Computed values

With Boltzmann equation in PET-MAD, on a structure that the potential relaxed and DFT didn't, we obtain for La3Sc2Al3O12 (Ia-3d) (temperature: 300) a mean LTC at room temperature (phonon Boltzmann equation, machine-learned force field) of 7.70 W/m·K, a highest principal lattice thermal conductivity at room temperature from the Peierls–Boltzmann equation with a machine-learned force field of 7.70 W/m·K, a MLIP-BTE phonon thermal conductivity at room temperature, minimised over all directions of 7.70 W/m·K, a MLIP-based Boltzmann-transport lattice thermal conductivity anisotropy (highest/lowest direction) at room temperature of 1.00, a directionally averaged lattice thermal conductivity κ<sub>L</sub> of the isotopically pure crystal at room temperature from the phonon BTE with an ML potential of 7.70 W/m·K and an average phonon linewidth as a percentage of frequency at room temperature from a BTE calculation with a machine learning potential (MLP) of 1.24 %.
Calculations on ordered Mg<sub>0.375</sub>Cd<sub>0.625</sub>Se<sub>2</sub> (#1) (temperature: 600, bands: hse06, carriers: holes, doping: 19) with phonons at Γ and the response to a field (r2SCAN+rVV10) yield a relative permittivity ε<sub>r</sub> (static, AMSET input) of 13.1 and a polar phonon effective energy ħω_eff of 21 meV.
Calculations on Ti<sub>2</sub>GaC MAX phase (#194) (spin-orbit: if heavy) with DFT-r2SCAN yield a r2SCAN square-wire resistivity ρ (w = 8 nm, T = 300 K, any SOC correction included) of 19.2 uOhm cm.
With DFT-r2SCAN, we obtain for HoCo3O6 (C2/m) (remark: 4f moments left out) a magnetization M of 0.00 μ_B/atom.